First-principles data

Crystal & Space group & System & Theory & Remark & Result \\
\hline
amorphous InGaZnO$_{4}$ generated with a cooling rate of 3 K/ps & - & O atom (bonded to 1 Ga and 2 Zn at 1.83 to 1.93 Å), defect-free, melt-quenched sample 1 & r2SCAN & such values missed their lab check; a learned potential made the glass & nuclear quadrupole coupling constant C_Q of ¹⁷O 3.32 MHz; EFG tensor asymmetry 0.28 \\
α-cristobalite SiO$_{2}$(101) with 4.9 single Si-OH groups per nm² & - & reaction O-SiMe3* + Sn(NMe2)4 → O-Sn(NMe2)3* + SiMe3(NMe2) (inhibitor's displacement; following O-H* + SiMe3(NMe2) → O-SiMe3* + HNMe2; the grafted Si is bonded to one O of the surface), 1.63 nm² surface cell & ωB97M-V//r2SCAN+rVV10 & not checked against measurements; a lower path may exist & activation barrier relative to the adsorbed state 2.20 eV; E$_{TS}$ relative to separated reactants 0.95 eV; reverse barrier from the adsorbed products 1.12 eV \\
hexagonal Ru & P6$_{3}$/mmc, #194 & Mg substituting for Ru at the I1 intrinsic stacking fault on (0001) & PBEsol on r2SCAN geometries & not checked against measurements; the reference site may not be converged & E$_{seg}$ at the site nearest the fault plane, negative for binding -0.349 eV \\
AlHI adsorbed on the Al/Co termination of CoAl(110) & - & - & optB88-vdW//rev-vdW-DF2 & the same calculation in rev-vdW-DF2 missed its lab check; some starts fell apart, so it may be short-lived & formation energy from bulk Al and gaseous HI -3.21 eV \\
first transition state of the Si-N bond-breaking wet-etch reaction of Si(NH$_{2}$)$_{3}$-NH$_{2}$ (SiN_x cluster model) with aqueous H$_{2}$F$_{3}$⁻ & - & 3 further explicit waters, etchant at 1 mol/L, associative path; at this point: Si-F forms & B3LYP-D4/C-PCM & - & Si–N distance to the leaving group 1.854 Å; imaginary frequency (absolute value) 149 1/cm; Si-F distance (forming bond) 2.385 Å; angle θ between the incipient bond and the bond to the leaving group (LG) 75 deg \\
bare (0001) surface of β-Si$_{3}$N$_{4}$ & - & band of the N-C stretch of CH2 bonded to C and N (mixed with the rock of CH3 bonded to C; the 3rd highest in wavenumber of 3 such; one mode per cell) at the reacting site after the step Hf(NEtMe)4 → Hf(NEtMe)3* + NEtMe*, cell area 1.5 nm² & r2SCAN+rVV10 & such values missed their lab check in r2SCAN+rVV10; the product may have lower forms & harmonic normal-mode frequency 825 1/cm; harmonic wavenumber after deuteration (H → D) 700 1/cm \\
Rh(CH$_{2}$CHCH$_{2}$)(CO)(ads) → Rh(CO)(ads) + CH$_{2}$CHCH$_{2}$(ads) on mixed-terminated (Al/Rh) RhAl(110) & - & - & harmonic transition-state theory on rev-vdW-DF2 & this method missed its lab check on barriers; close to its periodic image, so may depend on the cell's size & log10(k$_{1}$/s⁻¹), forward step, T = 200 °C 2.3; log10(k$_{1}$/s⁻¹), forward step, T = 300 °C 4.1; log10(k$_{1}$/s⁻¹), forward step, T = 400 °C 5.3; 300 °C reverse rate constant per site at unit coverages, log10(k/s⁻¹) 7.8 \\
wurtzite ZnO & - & Sb$_{\mathrm{Zn}}$, charge state +1 & r2SCAN & such values missed their lab check & initial-state O 1s core-level binding energy shift relative to the pristine crystal for an atom 2.0 Å from the defect center 1.42 eV; initial-state chemical shift of the O 1s binding energy with respect to the defect-free host, averaged over 3 atoms located 2.1 Å from the center of the defect 0.81 eV; initial-state O 1s core-level binding energy shift relative to the pristine crystal for an atom 3.3 Å from the defect center 0.50 eV \\
cubic RuAl & Pm-3m, #221 & freestanding 3.01 nm (111) film, conduction along [10-1] at 300 K, decomposed by atomic-sphere projection, 35 layers of atoms, each face ending in aluminum & r2SCAN & - & fraction of the ballistic conductance carried by layer 13 from the top (Al) 0.2 %; fraction of the ballistic conductance carried by layer 14 from the top (Ru) 5.4 %; fraction of the ballistic conductance carried by layer 15 from the top (Al) 0.2 %; fraction of the ballistic conductance carried by layer 16 from the top (Ru) 5.9 %; fraction of the ballistic conductance carried by layer 17 from the top (Al) 0.2 %; fraction of the ballistic conductance carried by layer 18 from the top (Ru) 6.2 % \\
V_O near the a-HfO$_{2}$/a-InGa$_{3}$Zn$_{2}$O$_{8}$ interface & - & site with 3 Ga and 1 Zn neighbors in amorphous InGa$_{3}$Zn$_{2}$O$_{8}$, 6.3 Å away from interface 2 & HSE06 & one site in one model; a nearby site is lower; a lower state of another sort isn't counted; a lower structure may be missing; this method missed its lab check & effective correlation energy U (negative for negative-U behavior), charge state +1 -1.17 eV \\
4H-SiC & P63mc & As on Si's site next to a vacancy of C, 4H polytype, charge +2, spin 1/2, on the hexagonal site of C and the hexagonal site of Si, about C3v symmetry, nucleus: C with 4 Si at 1.84 to 1.91 Å, 4.74 Å from the atom with the most spin, mean of 3 alike & r2SCAN on HSE06 geometries & - & Voronoi spin population of the atom 0.031 electrons \\
the aqueous reaction S(O)2(OH)(OOH) + Si(OH)2(GeH3)2 → H2SO4 + Si(OH)2(GeH3)(OGeH3) & - & undissociated molecules at 1 mol/L in pure water, no explicit solvent & PBE0-D3(BJ)/SMD//B3LYP-D4 & checked against only a few measurements & free-energy change ΔG from reactants to products at 25 °C -471.3 kJ mol⁻¹ \\
gaseous CF3OCH3⁺ & - & doublet, cation of: methyl trifluoromethyl ether & ωB97X-D3(BJ) & - & net Hirshfeld spin population at the O site 0.62; Hirshfeld spin population on the C atom not bonded to H 0.01; lowest Hirshfeld spin population on a single F atom 0.00; highest fluorine atomic spin population (Hirshfeld) 0.01 \\
initially bare Si0.5Ge0.5(100), with buckled dimers (p(2×2)), after adsorbing 6.5 F per nm² & - & 1.23 nm² surface cell & HSE06//r2SCAN+rVV10 & a rebuilt layer, which a real surface needn't reach; one random arrangement of the alloy; r2SCAN+rVV10 missed its lab check on level shifts & surface-modification-induced change in vacuum level relative to the electrostatic potential at the slab center 0.94 eV \\
*AlHCl2 → *AlCl2 + *H over W(110) & - & - & rev-vdW-DF2 & - & aluminum-hydrogen distance in the activated complex (bond being broken) 2.23 Å; magnitude of the imaginary vibrational wavenumber at the saddle point, slab kept rigid 545 1/cm; net charge on the adsorbate at the saddle point (Bader partitioning) -0.37 e; ZPE correction to the forward barrier -0.06 eV \\
one Ti atom on free-standing monolayer 1H-WS2 with a vacancy of one W and all its six S neighbours & - & - & r2SCAN+rVV10 & not checked against measurements; the empty opening is metastable; leaving the opening costs more & E$_{b}$ for penetration through the sheet, from the landing site 0.15 eV \\
gaseous MnO2F⁻ & - & anion of: fluorodioxomanganese & ωB97M-V//ωB97X-D3(BJ) & a ground state's spin is unsure & lowest-energy spin multiplicity 4 \\
disordered RuO2 layer on Ru(0001), with 3.8 OH per nm² (a model of ruthenium's native oxide) & - & reaction O-H* + RuO4 → O-RuO3(OH)*, 1.57 nm² cell & optB88-vdW//r2SCAN+rVV10 & not checked against measurements; its electronic state is in doubt; one patch of a glass that a learned potential made; other bonds change too & adsorbed-product state energy with respect to the isolated reactants (with annealing of the surface) -2.23 eV \\
amorphous In-Ga-Zn oxide (In:Ga:Zn = 4:2:3) & - & O atom (neighbours In at 2.03 Å (which has 6 O), In at 2.07 Å (5 O), In at 2.08 Å (5 O)), defect-free, quenched sample 1, 1 eV broadening, energy scale calibrated to ZnO's measured peak & LAK with a full core hole on r2SCAN geometries & such values missed their lab check; a learned potential made the glass & rising-edge energy at 0.25 Mb in the O K-edge absorption spectrum 531.41 eV; absorption-weighted mean photon energy ⟨E⟩ at the O K edge from 528 to 548 eV 538.63 eV; energy position of peak 1 of 3 in the O K-edge X-ray absorption near-edge structure 533.0 eV; absorption peak position E$_{peak}$ at the O K edge (peak 2 of 3) 537.9 eV; O K-edge XANES peak position (peak 3 of 3) 540.2 eV \\
gas-phase dissociative electron attachment e⁻ + CoMe(CO)4 → Co(CO)4 + CH3⁻ & - & - & ωB97M-V//ωB97X-D3(BJ) & not checked against measurements; the double hybrid and the other functionals disagree & 0 K thermochemical threshold energy 1.55 eV \\
amorphous Al$_{2}$O$_{3}$ with 7.2 OH per 100 Å² of surface & - & reaction C3H9Si* + H2 → C3H10Si + H* at a full inhibitor layer of chlorotrimethylsilane (bound by SiMe3Cl + H* → SiC3H9* + HCl; 2.7 per nm²), 1.11 nm² supercell & r2SCAN+rVV10 & one patch of a glass that a learned potential made; the slab has a lower form & length of the H-O bond created by the reaction, measured in the product 0.96 Å \\
gas-phase reaction Co(iPr-amd)2 → CoH(iPr-amd) + CH3CH(CH3)NC(CH3)NC(CH3)CH3 & - & iPr-amd: N,N'-diisopropylacetamidinate & rev-vdW-DF2//PBE0-D3(BJ) & not checked against measurements & 298 K enthalpy of reaction 226.2 kJ mol⁻¹ \\
[Sn(C$_{3}$H$_{4}$N$_{2}$)(OH)(H$_{2}$O)$_{2}$]⁺ dissolved in water & - & distorted seesaw, singlet, ligand bound by 1 ring N, protonated at ring N; ligand, in any protonation state: pyrazole & ωB97M-V/SMD//B3LYP-D4 with no outer waters & - & WBI(Sn–N_ring) 0.44; tin–hydroxo Wiberg bond order (WBO) 0.64; minimum tin–water Wiberg bond index 0.21; maximum Sn–OH₂ Wiberg bond index 0.22 \\
wurtzite GaN co-doped with Mg (8.33% of cation sites) and Si (8.33% of cation sites) & - & (0001) film, ε$_{xx}$ = ε$_{yy}$ = -2%, single SQS cell (Ga$_{40}$Mg$_{4}$Si$_{4}$N$_{48}$) & r2SCAN+rVV10 & - & average QTAIM atomic charge of Ga 1.67 e; average QTAIM atomic charge of Mg 1.69 e; average QTAIM atomic charge of Si 3.15 e; average QTAIM atomic charge of N -1.80 e \\
bare TiSi$_{2}$(001) in the C54 phase & - & tricarbonyl(trimethylenemethane)ruthenium adsorbed on a full inhibitor layer of acetylacetone (enol) (bound by Hacac → C5H7O2* + H*; 2.6 per nm²), 1.57 nm² supercell & transition-state theory on r2SCAN+rVV10 & not checked against measurements; the slab has a lower form; with estimated vibrations & Arrhenius E$_{a}$ for molecular desorption at 250 °C 0.49 eV; log10 of the pre-exponential factor for molecular desorption in s⁻¹ at 250 °C 17.6; log10 of the molecular desorption rate constant in s⁻¹ at 150 °C 11.7; log10 of the molecular desorption rate constant in s⁻¹ at 250 °C 12.8 \\
an isolated pair of neutral Al and Os atoms & - & lowest electronic state found, classical scattering by the repulsive part of the potential, by centre-of-mass energy & scalar-relativistic ωB97M-V & not checked against measurements & σ$_{m}$ at 100 eV 3.85 Å²; σ$_{m}$ at 300 eV 2.37 Å²; σ$_{m}$ at 1000 eV 1.23 Å²; σ$_{m}$ at 3000 eV 0.622 Å² \\
monoclinic ZrO2 & P21/c & vacancy of Zr, net spin 1 μB at charge -3 and 0 μB at charge -4 & r2SCAN & one charge is never the lowest (negative U); the carrier changes its orbital on the way; the host also self-traps holes; from an extrapolated curve; such barriers missed their lab check, and real ones can be far lower & classical hole-capture energy barrier from the crossing of the configuration-coordinate curves, initial charge -4 0.00 eV; ΔE$_{b}$ for h⁺ capture (Marcus), initial charge state -4 0.01 eV \\
the gas-phase ion-pair formation e⁻ + PS2 → PS⁺ + S⁻ + e⁻ & - & - & ωB97M-V//ωB97X-D3(BJ) & not checked against measurements & 0 K thermochemical threshold energy 8.84 eV \\
OH-terminated m-HfO$_{2}$(-111) (terminal OH: 2.3 nm⁻², bridging OH: 2.3 nm⁻²) & - & N atom (bonded to 2 C and Si; accepting an H bond from O) of intact adsorbed SiMe2(NMe2)2, surface concentration Γ = 0.76 nm⁻² & HSE06 ΔSCF on r2SCAN+rVV10 geometries & its lab check passed, but had no case like this & N 1s XPS binding energy referred to the vacuum level of the surface before adsorption and calibrated to a single measured peak 403.84 eV \\
ZnMe2 adsorbed on Si(111), with one H on each top Si atom & - & coverage 0.87 per nm², intact & rev-vdW-DF2//r2SCAN+rVV10 & not checked against measurements & E$_{ad}$ (negative values indicate attraction to the surface) -0.24 eV \\
amorphous Si-O-C network in which 9% of the atoms are C and none are H (model stoichiometry Si$_{42}$C$_{10}$O$_{64}$) & - & reaction Si-O + H2O → Si-OH + H-O of one molecule with one Si-O bond, transition structure for scission of a representative 1.61 Å bond in a 129° Si–O–Si bridge, target Si bound to 4 O, departing O to 2 Si & r2SCAN+rVV10 & the glass is a bond-switching model; the attacked bond doesn't fully break & imag. freq. (rest of host fixed) 785 1/cm; distance of the departing oxygen atom from the attacked silicon atom 1.87 Å; Si(attacked)–O(molecule) distance 1.80 Å; distance between the O of the molecule and the transferred H 1.23 Å; distance of the transferred hydrogen atom from the leaving oxygen atom 1.18 Å \\
the gas-phase dissociative ionization e⁻ + ZrOCl2 → ZrCl2 + O⁺ + 2 e⁻ & - & - & PBE0-D3(BJ)//ωB97X-D3(BJ) & not checked against measurements & 0 K thermochemical threshold energy 21.20 eV \\